First-principles data

SrZn2As2(0001) [P-3m1] with a RuB2(100) [Pmmn] overlayer, coincidence cell 2
functional: r²SCAN+rVV10
remark: this method failed a lab check: work of separation
work of separation per unit area: 1.70 J m⁻²

LaRu2(111) [Fd-3m] with a Ni3S2(10-11) [R32] overlayer
functional: r²SCAN+rVV10
work of separation per unit area: 2.43 J m⁻²
shortest interatomic distance across the interface: 2.23 angstrom
junction contact potential: 2.68 eV

Fm-3m Cu(111) on Pmmn TaNi3(010), fit 4
functional: r²SCAN+rVV10
work of separation per unit area: 3.82 J m⁻²
shortest interatomic distance across the interface: 2.25 angstrom
junction contact potential: 0.128 eV

Sr2TiO4(001) [I4/mmm] with a Pr2O2Se(01-11) [P-3m1] overlayer
functional: r²SCAN+rVV10
work of separation per unit area: 1.02 J m⁻²
shortest interatomic distance across the interface: 2.42 angstrom
interfacial dipole shift: 1.59 eV